According to PET-MAD-S 1.6 (machine-learned potential), Pd2CuSn4 (R-3m) has an elastic constant C44 of 30.15 GPa, a Poisson's ratio (Voigt–Reuss–Hill average) of 0.371, a vL (polycrystal) of 3.694 km/s, a speed of sound (shear waves, polycrystal) of 1.674 km/s and an elastic-constant Debye temperature TD of 204.0 K.